DFT results

H interstitial near the Si(111) interface with SiO2 (5.3 Å from interface 2 in a-SiO2, bonded to 1 O for q = +1 and to 1 Si for q = -1) was studied in HISS (remark: one site in one model; shallow levels aren't counted), where its stable charge with the Fermi level at the VBM of Si equals 1 e and its stable charge with the Fermi level at the CBM of Si equals -1 e.
Within r2SCAN meta-GGA, an O vacancy near an interface of the HfO2/SiO2/Si(001) stack (2.6 Å into the amorphous SiO2 from interface 3, the second interface of SiO2 with HfO2, at a site bonded to 1 Hf + 1 Si) (remark: one site in one model; shallow levels aren't counted) is found to have a stable charge with the Fermi level at the VBM of Si of 1 e and a stable charge with the Fermi level at the CBM of Si of 0.00 e.